Relaxed structures from a DFT study of CH2C(CH2)NC adsorbed on Ni-terminated δ-Ni2Si(100) (axes b < a < c) precovered with 8.6 SiCl per nm²

They can include metastable forms and reference structures, such as a clean host or a free molecule. Learned potentials proposed many of the starting structures, and made any amorphous part.

A slab (C4Cl9H4NNi48Si33), relaxed in rev-vdW-DF2 with the first 32 atoms held:
99
Lattice="10.2355 0 0 -0.551 10.2207 0 0 0 27.5" pbc="T T F"
Ni 0.311 1.679 6
Ni 7.85 4.234 6
Ni 5.154 6.789 6
Ni 2.457 9.344 6
Ni 4.737 0.949 6.646
Ni 2.041 3.504 6.646
Ni 9.58 6.059 6.646
Ni 6.883 8.614 6.646
Si 9.008 0.055 6.872
Si 6.311 2.61 6.872
Si 3.615 5.165 6.872
Si 0.918 7.72 6.872
Si 2.542 1.332 7.232
Si -0.155 3.887 7.232
Si 7.384 6.443 7.232
Si 4.687 8.998 7.232
Ni 8.507 2.226 7.459
Ni 5.81 4.782 7.459
Ni 3.114 7.337 7.459
Ni 0.417 9.892 7.459
Ni 6.777 0.401 8.104
Ni 4.081 2.956 8.104
Ni 1.384 5.511 8.104
Ni 8.923 8.067 8.104
Ni 0.762 2.154 8.508
Ni 8.3 4.709 8.508
Ni 5.604 7.264 8.508
Ni 2.907 9.819 8.508
Ni 9.268 0.329 9.154
Ni 6.571 2.884 9.154
Ni 3.874 5.439 9.154
Ni 1.178 7.994 9.154
Si 4.987 1.213 9.336
Si 7.131 8.878 9.343
Si 2.291 3.766 9.351
Si 9.836 6.329 9.393
Si 8.79 2.5 9.69
Si 6.068 5.078 9.691
Si 3.379 7.607 9.747
Si 0.673 10.172 9.747
Ni 2.802 1.606 9.969
Ni 0.109 4.165 9.979
Ni 7.648 6.72 9.975
Ni 4.946 9.273 9.965
Ni 7.207 0.925 10.593
Ni 4.58 3.413 10.595
Ni 1.785 6.007 10.624
Ni 9.396 8.493 10.623
Ni 7.807 4.186 10.901
Ni 0.351 1.784 11.031
Ni 5.255 6.834 11.028
Ni 2.46 9.348 11.038
Si 9.072 0.154 11.666
Ni 4.705 0.915 11.652
Ni 2.106 3.559 11.701
Si 3.709 5.235 11.669
Ni 9.495 5.968 11.71
Ni 6.932 8.682 11.689
Si 6.289 2.587 11.918
Si 0.931 7.732 11.981
Si 2.491 1.305 12.265
Si -0.048 3.842 12.278
Si 7.334 6.547 12.271
Si 4.663 8.947 12.261
Ni 3.131 7.316 12.383
Ni 0.395 9.908 12.382
Ni 5.868 4.777 12.547
Ni 8.499 2.286 12.552
Ni 6.745 0.407 13.077
Ni 4.085 2.922 13.082
Si 7.965 4.358 13.235
Ni 1.282 5.678 13.231
Ni 9.104 7.972 13.229
Si 7.236 8.876 14.05
Si 4.976 1.198 14.073
Si 2.295 3.877 14.079
Si 3.173 6.386 14.405
Si -0.534 9.895 14.405
Si 8.382 1.134 14.49
Si 4.737 4.597 14.492
Si -0.211 6.526 14.68
Cl 8.452 4.877 15.288
Cl 6.331 7.905 15.637
Cl 1.432 2.972 15.728
Cl 4.236 0.401 15.815
Cl 3.109 7.211 16.307
Cl 0.312 9.89 16.297
Cl 7.935 1.703 16.443
Cl 5.324 4.203 16.438
Cl -0.012 6.736 16.755
H 5.05 8.404 18.622
C 5.946 9.011 18.729
H 5.865 10.095 18.669
C 7.309 5.855 18.946
C 7.19 8.424 18.919
N 7.249 7.031 18.952
H 8.372 10.211 19.009
C 8.379 9.124 19.056
H 9.323 8.605 19.198

A slab (C4Cl9H4NNi48Si33), relaxed in rev-vdW-DF2 with the first 32 atoms held:
99
Lattice="10.2355 0 0 -0.551 10.2207 0 0 0 27.5" pbc="T T F"
Ni 0.311 1.679 6
Ni 7.85 4.234 6
Ni 5.154 6.789 6
Ni 2.457 9.344 6
Ni 4.737 0.949 6.646
Ni 2.041 3.504 6.646
Ni 9.58 6.059 6.646
Ni 6.883 8.614 6.646
Si 9.008 0.055 6.872
Si 6.311 2.61 6.872
Si 3.615 5.165 6.872
Si 0.918 7.72 6.872
Si 2.542 1.332 7.232
Si -0.155 3.887 7.232
Si 7.384 6.443 7.232
Si 4.687 8.998 7.232
Ni 8.507 2.226 7.459
Ni 5.81 4.782 7.459
Ni 3.114 7.337 7.459
Ni 0.417 9.892 7.459
Ni 6.777 0.401 8.104
Ni 4.081 2.956 8.104
Ni 1.384 5.511 8.104
Ni 8.923 8.067 8.104
Ni 0.762 2.154 8.508
Ni 8.3 4.709 8.508
Ni 5.604 7.264 8.508
Ni 2.907 9.819 8.508
Ni 9.268 0.329 9.154
Ni 6.571 2.884 9.154
Ni 3.874 5.439 9.154
Ni 1.178 7.994 9.154
Si 4.987 1.213 9.335
Si 7.131 8.878 9.342
Si 2.291 3.766 9.35
Si 9.836 6.329 9.393
Si 8.789 2.5 9.69
Si 6.068 5.077 9.691
Si 3.379 7.607 9.747
Si 0.673 10.172 9.747
Ni 2.802 1.606 9.969
Ni 0.109 4.165 9.979
Ni 7.648 6.72 9.975
Ni 4.946 9.273 9.965
Ni 7.206 0.925 10.592
Ni 4.579 3.413 10.595
Ni 1.784 6.007 10.624
Ni 9.396 8.493 10.623
Ni 7.806 4.186 10.901
Ni 0.35 1.783 11.031
Ni 5.254 6.833 11.028
Ni 2.459 9.348 11.039
Si 9.072 0.153 11.667
Ni 4.704 0.915 11.651
Ni 2.104 3.558 11.7
Si 3.708 5.235 11.669
Ni 9.495 5.968 11.71
Ni 6.931 8.681 11.688
Si 6.289 2.586 11.918
Si 0.93 7.732 11.982
Si 2.49 1.305 12.265
Si -0.05 3.841 12.278
Si 7.334 6.546 12.271
Si 4.663 8.946 12.26
Ni 3.13 7.315 12.383
Ni 0.393 9.908 12.383
Ni 5.868 4.776 12.547
Ni 8.498 2.285 12.553
Ni 6.744 0.406 13.075
Ni 4.084 2.921 13.081
Si 7.964 4.357 13.235
Ni 1.28 5.677 13.231
Ni 9.103 7.971 13.229
Si 7.234 8.875 14.048
Si 4.973 1.196 14.071
Si 2.293 3.876 14.078
Si 3.171 6.385 14.405
Si 9.699 9.894 14.406
Si 8.379 1.133 14.491
Si 4.736 4.597 14.491
Si -0.213 6.525 14.681
Cl 8.45 4.875 15.288
Cl 6.325 7.901 15.631
Cl 1.431 2.971 15.727
Cl 4.23 0.396 15.81
Cl 3.104 7.208 16.307
Cl 0.306 9.89 16.3
Cl 7.928 1.7 16.442
Cl 5.322 4.202 16.437
Cl -0.018 6.737 16.756
H 4.992 8.302 18.626
C 5.873 8.931 18.729
H 5.765 10.012 18.669
C 7.315 5.809 18.941
N 7.224 6.983 18.948
C 7.131 8.374 18.916
C 8.303 9.103 19.049
H 8.269 10.19 19.003
H 9.26 8.607 19.187

A slab (C4Cl9H4NNi48Si33), relaxed in rev-vdW-DF2 with the first 32 atoms held:
99
Lattice="10.2355 0 0 -0.551 10.2207 0 0 0 27.5" pbc="T T F"
Ni 0.311 1.679 6
Ni 7.85 4.234 6
Ni 5.154 6.789 6
Ni 2.457 9.344 6
Ni 4.737 0.949 6.646
Ni 2.041 3.504 6.646
Ni 9.58 6.059 6.646
Ni 6.883 8.614 6.646
Si 9.008 0.055 6.872
Si 6.311 2.61 6.872
Si 3.615 5.165 6.872
Si 0.918 7.72 6.872
Si 2.542 1.332 7.232
Si -0.155 3.887 7.232
Si 7.384 6.443 7.232
Si 4.687 8.998 7.232
Ni 8.507 2.226 7.459
Ni 5.81 4.782 7.459
Ni 3.114 7.337 7.459
Ni 0.417 9.892 7.459
Ni 6.777 0.401 8.104
Ni 4.081 2.956 8.104
Ni 1.384 5.511 8.104
Ni 8.923 8.067 8.104
Ni 0.762 2.154 8.508
Ni 8.3 4.709 8.508
Ni 5.604 7.264 8.508
Ni 2.907 9.819 8.508
Ni 9.268 0.329 9.154
Ni 6.571 2.884 9.154
Ni 3.874 5.439 9.154
Ni 1.178 7.994 9.154
Si 4.987 1.213 9.336
Si 7.131 8.878 9.343
Si 2.291 3.766 9.351
Si 9.836 6.329 9.393
Si 8.789 2.5 9.69
Si 6.068 5.078 9.691
Si 3.379 7.607 9.747
Si 0.673 10.172 9.747
Ni 2.802 1.606 9.969
Ni 0.109 4.165 9.979
Ni 7.648 6.721 9.975
Ni 4.946 9.273 9.965
Ni 7.207 0.925 10.593
Ni 4.58 3.414 10.595
Ni 1.785 6.007 10.624
Ni 9.396 8.493 10.623
Ni 7.807 4.187 10.901
Ni 0.351 1.784 11.03
Ni 5.255 6.834 11.028
Ni 2.46 9.348 11.038
Si 9.073 0.154 11.666
Ni 4.705 0.915 11.652
Ni 2.106 3.559 11.701
Si 3.709 5.235 11.669
Ni 9.495 5.969 11.71
Ni 6.932 8.682 11.689
Si 6.289 2.587 11.918
Si 0.931 7.732 11.981
Si 2.491 1.305 12.265
Si -0.048 3.842 12.278
Si 7.334 6.547 12.271
Si 4.663 8.947 12.261
Ni 3.131 7.316 12.383
Ni 0.395 9.908 12.382
Ni 5.868 4.777 12.547
Ni 8.499 2.286 12.551
Ni 6.745 0.407 13.076
Ni 4.085 2.922 13.082
Si 7.965 4.358 13.234
Ni 1.282 5.678 13.231
Ni 9.104 7.973 13.229
Si 4.975 1.197 14.072
Si 2.295 3.877 14.079
Si 7.236 8.877 14.05
Si 3.173 6.386 14.405
Si -0.534 9.895 14.405
Si 8.383 1.135 14.489
Si 4.737 4.597 14.491
Si -0.211 6.526 14.68
Cl 8.452 4.877 15.287
Cl 6.332 7.906 15.638
Cl 1.432 2.973 15.728
Cl 4.235 0.4 15.813
Cl 3.109 7.211 16.307
Cl 0.311 9.89 16.298
Cl 7.935 1.706 16.441
Cl 5.324 4.203 16.438
Cl -0.013 6.737 16.755
H 5.046 8.435 18.629
C 5.944 9.04 18.734
H 5.865 10.124 18.677
C 7.3 5.879 18.939
N 7.242 7.056 18.948
C 7.187 8.449 18.918
H 8.925 0.012 19.01
C 8.378 9.146 19.053
H 9.321 8.623 19.191

A slab (C4Cl9H4NNi48Si33), relaxed in rev-vdW-DF2 with the first 32 atoms held:
99
Lattice="10.2355 0 0 -0.551 10.2207 0 0 0 27.5" pbc="T T F"
Ni 0.311 1.679 6
Ni 7.85 4.234 6
Ni 5.154 6.789 6
Ni 2.457 9.344 6
Ni 4.737 0.949 6.646
Ni 2.041 3.504 6.646
Ni 9.58 6.059 6.646
Ni 6.883 8.614 6.646
Si 9.008 0.055 6.872
Si 6.311 2.61 6.872
Si 3.615 5.165 6.872
Si 0.918 7.72 6.872
Si 2.542 1.332 7.232
Si -0.155 3.887 7.232
Si 7.384 6.443 7.232
Si 4.687 8.998 7.232
Ni 8.507 2.226 7.459
Ni 5.81 4.782 7.459
Ni 3.114 7.337 7.459
Ni 0.417 9.892 7.459
Ni 6.777 0.401 8.104
Ni 4.081 2.956 8.104
Ni 1.384 5.511 8.104
Ni 8.923 8.067 8.104
Ni 0.762 2.154 8.508
Ni 8.3 4.709 8.508
Ni 5.604 7.264 8.508
Ni 2.907 9.819 8.508
Ni 9.268 0.329 9.154
Ni 6.571 2.884 9.154
Ni 3.874 5.439 9.154
Ni 1.178 7.994 9.154
Si 4.987 1.213 9.338
Si 7.131 8.878 9.348
Si 2.291 3.766 9.351
Si 9.836 6.329 9.393
Si 8.789 2.499 9.691
Si 6.068 5.078 9.69
Si 3.38 7.608 9.747
Si 0.673 10.172 9.747
Ni 2.803 1.606 9.97
Ni 0.109 4.165 9.977
Ni 7.648 6.721 9.977
Ni 4.947 9.274 9.968
Ni 7.206 0.925 10.595
Ni 4.582 3.412 10.596
Ni 1.785 6.004 10.623
Ni 9.395 8.494 10.624
Ni 7.805 4.188 10.898
Ni 0.353 1.785 11.029
Ni 5.258 6.836 11.028
Ni 2.462 9.352 11.037
Si 9.074 0.156 11.666
Ni 4.706 0.917 11.658
Ni 2.109 3.558 11.702
Si 3.713 5.235 11.666
Ni 9.494 5.968 11.71
Ni 6.934 8.685 11.698
Si 6.29 2.588 11.921
Si 0.93 7.733 11.978
Si 2.493 1.307 12.268
Si -0.044 3.843 12.276
Si 7.336 6.552 12.276
Si 4.665 8.949 12.265
Ni 3.132 7.317 12.369
Ni 0.396 9.909 12.379
Ni 8.502 2.289 12.544
Ni 5.874 4.781 12.549
Ni 6.747 0.409 13.08
Ni 4.09 2.928 13.085
Si 7.974 4.364 13.227
Ni 1.28 5.681 13.231
Ni 9.105 7.973 13.232
Si 4.979 1.203 14.079
Si 2.296 3.88 14.079
Si 7.249 8.891 14.067
Si 3.171 6.395 14.391
Si -0.521 9.897 14.408
Si 8.394 1.143 14.482
Si 4.737 4.611 14.489
Si -0.205 6.535 14.688
Cl 8.46 4.875 15.284
Cl 1.442 2.977 15.732
Cl 6.38 7.981 15.713
Cl 4.241 0.43 15.828
Cl 3.096 7.261 16.265
Cl 0.314 9.892 16.294
Cl 7.952 1.705 16.436
Cl 5.309 4.214 16.451
Cl -0.017 6.747 16.764
H 7.028 9.537 18.773
H 6.2 0.583 18.887
H 6.41 7.079 18.869
C 5.969 9.765 18.875
H 4.6 6.618 19.047
C 5.37 7.382 18.968
C 5.049 8.732 18.98
N 3.701 9.077 19.088
C 2.562 9.368 19.151

A slab (C4Cl9H4NNi48Si33), relaxed in rev-vdW-DF2 with the first 32 atoms held:
99
Lattice="10.2355 0 0 -0.551 10.2207 0 0 0 27.5" pbc="T T F"
Ni 0.311 1.679 6
Ni 7.85 4.234 6
Ni 5.154 6.789 6
Ni 2.457 9.344 6
Ni 4.737 0.949 6.646
Ni 2.041 3.504 6.646
Ni 9.58 6.059 6.646
Ni 6.883 8.614 6.646
Si 9.008 0.055 6.872
Si 6.311 2.61 6.872
Si 3.615 5.165 6.872
Si 0.918 7.72 6.872
Si 2.542 1.332 7.232
Si -0.155 3.887 7.232
Si 7.384 6.443 7.232
Si 4.687 8.998 7.232
Ni 8.507 2.226 7.459
Ni 5.81 4.782 7.459
Ni 3.114 7.337 7.459
Ni 0.417 9.892 7.459
Ni 6.777 0.401 8.104
Ni 4.081 2.956 8.104
Ni 1.384 5.511 8.104
Ni 8.923 8.067 8.104
Ni 0.762 2.154 8.508
Ni 8.3 4.709 8.508
Ni 5.604 7.264 8.508
Ni 2.907 9.819 8.508
Ni 9.268 0.329 9.154
Ni 6.571 2.884 9.154
Ni 3.874 5.439 9.154
Ni 1.178 7.994 9.154
Si 4.987 1.213 9.335
Si 7.131 8.878 9.344
Si 2.291 3.766 9.351
Si 9.836 6.329 9.394
Si 8.79 2.5 9.691
Si 6.068 5.078 9.69
Si 3.379 7.607 9.748
Si 0.673 10.172 9.748
Ni 2.802 1.606 9.968
Ni 0.109 4.165 9.979
Ni 7.648 6.721 9.977
Ni 4.946 9.273 9.965
Ni 7.206 0.925 10.592
Ni 4.58 3.414 10.595
Ni 1.785 6.006 10.625
Ni 9.397 8.492 10.625
Ni 7.805 4.188 10.899
Ni 0.353 1.783 11.03
Ni 5.255 6.834 11.028
Ni 2.46 9.348 11.039
Si 9.074 0.154 11.664
Ni 4.704 0.917 11.651
Ni 2.107 3.559 11.701
Si 3.71 5.235 11.67
Ni 9.495 5.968 11.712
Ni 6.932 8.683 11.689
Si 6.289 2.588 11.919
Si 0.93 7.731 11.983
Si 2.492 1.306 12.266
Si -0.046 3.841 12.278
Si 7.334 6.55 12.275
Si 4.663 8.947 12.261
Ni 3.131 7.315 12.382
Ni 0.396 9.908 12.384
Ni 8.5 2.286 12.545
Ni 5.87 4.779 12.551
Ni 6.743 0.409 13.073
Ni 4.089 2.925 13.081
Si 7.969 4.359 13.228
Ni 1.282 5.677 13.234
Ni 9.103 7.972 13.232
Si 4.971 1.195 14.073
Si 2.297 3.875 14.08
Si 7.237 8.884 14.051
Si 3.172 6.388 14.405
Si 9.701 9.897 14.407
Si 8.382 1.14 14.484
Si 4.738 4.601 14.495
Si -0.211 6.528 14.684
Cl 8.457 4.87 15.285
Cl 1.436 2.966 15.726
Cl 6.342 7.943 15.662
Cl 4.222 0.397 15.803
Cl 3.104 7.227 16.299
Cl 0.286 9.89 16.311
Cl 7.927 1.698 16.432
Cl 5.308 4.182 16.446
Cl -0.024 6.737 16.767
H 7.555 7.798 18.626
H 7.878 9.644 18.573
C 7.186 8.818 18.716
C 5.844 9.041 18.995
N 5.967 0.144 19.097
H 5.193 6.997 19.073
C 5.618 1.267 19.165
C 4.898 8.041 19.162
H 3.86 8.28 19.38

A slab (C4Cl9H4NNi48Si33), relaxed in rev-vdW-DF2 with the first 32 atoms held:
99
Lattice="10.2355 0 0 -0.551 10.2207 0 0 0 27.5" pbc="T T F"
Ni 0.311 1.679 6
Ni 7.85 4.234 6
Ni 5.154 6.789 6
Ni 2.457 9.344 6
Ni 4.737 0.949 6.646
Ni 2.041 3.504 6.646
Ni 9.58 6.059 6.646
Ni 6.883 8.614 6.646
Si 9.008 0.055 6.872
Si 6.311 2.61 6.872
Si 3.615 5.165 6.872
Si 0.918 7.72 6.872
Si 2.542 1.332 7.232
Si -0.155 3.887 7.232
Si 7.384 6.443 7.232
Si 4.687 8.998 7.232
Ni 8.507 2.226 7.459
Ni 5.81 4.782 7.459
Ni 3.114 7.337 7.459
Ni 0.417 9.892 7.459
Ni 6.777 0.401 8.104
Ni 4.081 2.956 8.104
Ni 1.384 5.511 8.104
Ni 8.923 8.067 8.104
Ni 0.762 2.154 8.508
Ni 8.3 4.709 8.508
Ni 5.604 7.264 8.508
Ni 2.907 9.819 8.508
Ni 9.268 0.329 9.154
Ni 6.571 2.884 9.154
Ni 3.874 5.439 9.154
Ni 1.178 7.994 9.154
Si 4.99 1.203 9.216
Si 2.283 3.774 9.232
Si 7.147 8.878 9.348
Si 9.842 6.343 9.444
Si 8.795 2.506 9.671
Si 6.073 5.089 9.707
Si 3.388 7.612 9.716
Si 0.655 10.153 9.746
Ni 2.788 1.582 9.891
Ni 4.958 9.258 9.928
Ni 0.104 4.176 9.976
Ni 7.645 6.722 10
Ni 4.531 3.468 10.509
Ni 7.272 0.904 10.649
Ni 1.85 6.063 10.647
Ni 9.42 8.516 10.706
Ni 0.261 1.704 11.047
Ni 7.807 4.126 10.972
Ni 2.43 9.299 11.026
Ni 5.141 6.784 11.146
Ni 4.695 0.931 11.427
Ni 2.135 3.484 11.45
Ni 6.869 8.721 11.658
Si 6.249 2.597 11.804
Ni 9.446 5.925 11.787
Si 9.003 0.042 11.896
Si 3.663 5.19 11.97
Si 0.836 7.625 12.045
Si 2.515 1.385 12.194
Si 4.639 8.976 12.221
Si 0.035 3.771 12.261
Si 7.272 6.567 12.288
Ni 0.454 9.932 12.519
Ni 5.912 4.788 12.658
Ni 8.543 2.176 12.786
Ni 3.012 7.505 12.799
Ni 4.141 2.975 12.894
Ni 1.573 5.354 12.966
Ni 6.384 0.548 13.21
Si 8.14 4.4 13.304
Ni 8.876 8.039 13.357
Si 2.284 9.446 13.864
Si 10.048 0.968 14.053
Si 4.318 1.096 14.109
C -0.162 7.339 14.469
Si 5.458 3.661 14.59
Si 6.938 7.297 14.602
Si 7.2 2.116 14.658
H 3.997 6.143 14.653
C 3.157 6.839 14.702
C 1.79 4.729 14.903
C 1.903 6.117 14.887
Si 6.016 9.36 14.912
H 2.685 4.114 14.97
N 0.706 6.834 15.111
Si 8.404 9.475 15.203
H 0.869 4.304 15.274
Cl 8.777 4.593 15.299
H 3.358 7.627 15.429
Cl 0.865 1.958 15.538
Cl 1.759 9.33 15.908
Cl 4.131 1.63 16.164
Cl 4.979 4.625 16.366
Cl 7.744 1.792 16.644
Cl 7.23 6.756 16.596
Cl 5.082 9.221 16.759
Cl 9.078 9.236 17.145

A slab (C4Cl9H4NNi48Si33, net moment 1 μB), relaxed in rev-vdW-DF2 with the first 32 atoms held:
99
Lattice="10.2355 0 0 -0.551 10.2207 0 0 0 27.5" pbc="T T F"
Ni 0.311 1.679 6
Ni 7.85 4.234 6
Ni 5.154 6.789 6
Ni 2.457 9.344 6
Ni 4.737 0.949 6.646
Ni 2.041 3.504 6.646
Ni 9.58 6.059 6.646
Ni 6.883 8.614 6.646
Si 9.008 0.055 6.872
Si 6.311 2.61 6.872
Si 3.615 5.165 6.872
Si 0.918 7.72 6.872
Si 2.542 1.332 7.232
Si -0.155 3.887 7.232
Si 7.384 6.443 7.232
Si 4.687 8.998 7.232
Ni 8.507 2.226 7.459
Ni 5.81 4.782 7.459
Ni 3.114 7.337 7.459
Ni 0.417 9.892 7.459
Ni 6.777 0.401 8.104
Ni 4.081 2.956 8.104
Ni 1.384 5.511 8.104
Ni 8.923 8.067 8.104
Ni 0.762 2.154 8.508
Ni 8.3 4.709 8.508
Ni 5.604 7.264 8.508
Ni 2.907 9.819 8.508
Ni 9.268 0.329 9.154
Ni 6.571 2.884 9.154
Ni 3.874 5.439 9.154
Ni 1.178 7.994 9.154
Si 4.987 1.213 9.336
Si 7.131 8.878 9.345
Si 2.291 3.766 9.351
Si 9.836 6.329 9.392
Si 8.789 2.5 9.691
Si 6.068 5.077 9.691
Si 3.379 7.607 9.747
Si 0.673 10.172 9.747
Ni 2.802 1.606 9.969
Ni 0.109 4.165 9.978
Ni 7.648 6.72 9.975
Ni 4.946 9.273 9.966
Ni 7.206 0.925 10.593
Ni 4.58 3.413 10.595
Ni 1.784 6.006 10.623
Ni 9.396 8.493 10.622
Ni 7.807 4.187 10.902
Ni 0.35 1.784 11.03
Ni 5.255 6.834 11.028
Ni 2.46 9.349 11.038
Si 9.072 0.154 11.667
Ni 4.705 0.915 11.653
Ni 2.105 3.559 11.7
Si 3.708 5.234 11.668
Ni 9.496 5.97 11.709
Ni 6.933 8.682 11.691
Si 6.289 2.587 11.919
Si 0.93 7.732 11.981
Si 2.491 1.305 12.266
Si -0.05 3.842 12.277
Si 7.335 6.546 12.272
Si 4.664 8.947 12.262
Ni 3.131 7.315 12.379
Ni 0.394 9.908 12.38
Ni 5.868 4.777 12.546
Ni 8.499 2.286 12.552
Ni 6.745 0.407 13.076
Ni 4.085 2.921 13.081
Si 7.964 4.357 13.238
Ni 1.281 5.678 13.228
Ni 9.101 7.973 13.228
Si 4.977 1.199 14.076
Si 2.294 3.877 14.079
Si 7.236 8.878 14.056
Si 3.173 6.387 14.401
Si 9.701 9.896 14.404
Si 8.379 1.137 14.492
Si 4.737 4.597 14.491
Si -0.211 6.527 14.679
Cl 8.451 4.88 15.288
Cl 1.431 2.975 15.727
Cl 6.343 7.927 15.656
Cl 4.244 0.409 15.82
Cl 3.117 7.224 16.293
Cl 0.315 9.894 16.291
Cl 7.935 1.707 16.439
Cl 5.324 4.204 16.435
Cl -0.001 6.738 16.747
C 7.392 5.708 18.851
N 7.197 6.866 18.934
H 4.832 7.976 18.945
C 6.977 8.244 18.997
C 5.659 8.682 18.989
H 9.097 8.656 19.032
C 8.091 9.069 19.04
H 5.448 9.75 19.012
H 7.961 10.149 19.07
